DFT results

We ran DFT (r2SCAN) on K2CdGe2F12 in P-4 and found that its energy relative to competing phases is 20 meV atom⁻¹. We ran DFT (r2SCAN) on TaMo in #65 and found that its calculated energy band gap is 0.00 eV. When NiHfS2 in #156 is calculated with r²SCAN, of the electrons alone, at long wavelengths, the index of refraction is 4.357 and the birefringence δ is 0.654. When CsV3O6(SeO3)2 in P63 is calculated with r²SCAN, for one domain at 0 K, the magnitude of the longitudinal piezoelectric coefficient d33 along c is 1.7 pC/N. When CuSbSe2 in #62 is calculated with a calculation of effective masses (r²SCAN on HSE06+D3's structure, without spin-orbit coupling), the avg. mh* is 0.43 m₀, the electron density-of-states effective mass is 0.36 m₀, the smallest principal value of the conduction-band effective mass tensor is 0.12 m₀, the effective electron mass mn* in the direction of largest mass is 1.02 m₀, the splitting between the lowest and next conduction bands at the conduction band minimum is 0.31 eV and the hole density-of-states effective mass is 0.75 m₀. When Y2MgH2 in #139 is calculated with DFT (r2SCAN), the minimum over directions of the r2SCAN phonon-limited resistivity ρ at 300 K is 20.75 μΩ cm. We ran DFT (r2SCAN) on CaMgCdN2 in #156 and found that its magnetic moment per atom is 0.00 μB/atom. We ran DFT (r2SCAN) on RbPt4Si3 in #123 and found that its intrinsic resistivity at 300 K is 20.0 μΩ cm. When Ca3Y6Cu5Si5 in P-6m2 is calculated with DFT (PBEsol), the atomic volume is 23.4 Å³ per atom. When CsNiF5 in Immm is calculated with r²SCAN+rVV10, the ρ_calc is 4.43 g/cm^3, the energy relative to competing phases is 61 meV atom⁻¹ and the cohesive energy per atom is 3.59 eV/atom. We ran r²SCAN, from the Fermi surface on Nb2Pt in #65 and found that its average plasma frequency is 3.29 eV. When LaSBr in P21/c is calculated with DFT (r2SCAN), the atomic volume is 30.1 Å³ per atom.